DFT results

LAK gives hexagonal CaZnGeSb2 (P-6m2, no. 187) a density of states within about 0.2 eV of the Fermi level of 0.300 states/eV per atom.

r²SCAN gives tetragonal Cu2PbNP (P4/mmm, no. 123) a density of states within about 0.2 eV of the Fermi level of 0.622 states/eV per atom.

vdW-DF-C09 predicts that B2 MgAg has a density of states within about 0.2 eV of the Fermi level of 0.274 states/eV per atom and a mean Fermi velocity of 13.41 10⁵ m/s.

GGA-PBEsol predicts that monoclinic AuIn2Sb2 (C2/c, no. 15) has a density of states within about 0.2 eV of the Fermi level of 0.382 states/eV per atom.

DFT-LDA predicts that rhombohedral Ge3C2 (R3m, no. 160) has a density of states within about 0.2 eV of the Fermi level of 0.192 states/eV per atom.

GGA-PBE gives TiHfCN (R3m) a density of states within about 0.2 eV of the Fermi level of 0.309 states/eV per atom and a mean Fermi velocity of 6.380 10⁵ m/s.

SCAN gives PdTe2 (P-3m1) (at 3 GPa) a density of states within about 0.2 eV of the Fermi level of 0.453 states/eV per atom and a mean Fermi velocity of 7.541 10⁵ m/s.

GGA-PBE gives rhombohedral Ti3Hf2C2N3 (R3m, no. 160) ((0001) biaxial strain, ε_∥ = +2.4%, ε_⊥ = 0) a density of states within about 0.2 eV of the Fermi level of 0.299 states/eV per atom, an energy relative to the unstrained cell of 22.78 meV/atom and a mean in-plane stress, positive in tension of 13.61 GPa.

GGA-PBE predicts that orthorhombic HfZrN (Cmmm, no. 65) ((100) plane strained biaxially by -1.2%) has a density of states within about 0.2 eV of the Fermi level of 0.453 states/eV per atom, an energy relative to the unstrained cell of 6.117 meV/atom and a mean in-plane stress, positive in tension of -5.112 GPa.

r²SCAN gives monoclinic Co4HfZrSi4 (C2/m, no. 12) a density of states within about 0.2 eV of the Fermi level of 0.478 states/eV per atom.

WC gives a freestanding sheet of Ti2S2Se a density of states within about 0.2 eV of the Fermi level of 0.788 states/eV per atom.

GGA-PBE predicts that purple plague (AuAl2) (Fm-3m) has a density of states within about 0.2 eV of the Fermi level of 0.306 states/eV per atom, a mean Fermi velocity of 10.96 10⁵ m/s, a shear modulus (Hill average) of 38.33 GPa, a Young's modulus (Hill average) of 102.5 GPa, an elastic constant C11 of 139.7 GPa and an elastic constant C12 of 87.38 GPa.